Computed values

Within HSE06, N on O's site next to N on O's site in cubic Y2O3 (Ia-3) (charge -1, spin 1/2, about C2 symmetry, nucleus: Y with 1 N at 2.29 Å and 5 O at 2.29 to 2.34 Å, 2.29 Å from the atom with the most spin, mean of 2 alike) (remark: this charge is never the stable one; the isotropic part lacks core polarization) is found to have a smallest-magnitude principal component of A(⁸⁹Y) of 2.50 MHz, a ⁸⁹Y hyperfine A-tensor eigenvalue of second-largest magnitude of 3.27 MHz and a ⁸⁹Y HFC principal value (largest in magnitude) of 3.37 MHz.